Calculated properties

Formula & Space group & System & Functional & Remark & Result \\
\hline
dried amorphous SiO2, with strained, exposed Si and 1.4 free OH per nm² & - & I atom (in HfI4; bonded to Hf, and to Si of the surface) of reacted HfI4 (inserted into a surface Si-O bond), coverage 0.69 per nm² & HSE06 ΔSCF on r²SCAN+rVV10 geometries & not checked against measurements; one small patch, and a learned potential made the glass; the surface is metastable, as it has a lower form; other products may be lower & I 3d5/2 XPS chemical shift referenced to the I atom bonded to Hf in the free HfI$_4$ molecule -0.05 eV \\
InGaZnO$_4$:Ge (R3m) at a doping concentration of 7.7×10²⁰ cm⁻³ (6.25% of Zn replaced) & - & layered Ga/Zn ordering, periodically repeated neutral impurities, r2SCAN lattice of the pure host crystal, spin-orbit coupling not included & r2SCAN & not checked against measurements & rigid-band Fermi level above the CBM of the pristine host at the same electron density 1.415 eV; rigid-band density of states at the Fermi level of the undoped host at the same electron concentration 2.2e+21 per eV per cm³ \\
InP & F-43m & in tension along [100], other stresses relaxed & PBEsol & not checked against measurements & ε$_{eng}$ at peak tensile stress 32.5 % \\
P21/c HfO$_2$ co-doped with 12.5% La and 6.25% Ge on the cation sublattice, charge-compensated by vacancies on 3.12% of O sites & - & zero pressure, one Hf$_{26}$La$_4$Ge$_2$O$_{62}$ SQS & HSE06 & not checked against measurements; the monoclinic phase is strongly distorted & shortest pseudocubic lattice parameter 5.174 Å; intermediate-length cell edge in the pseudocubic setting 5.174 Å; length of the longest pseudocubic cell edge 5.383 Å \\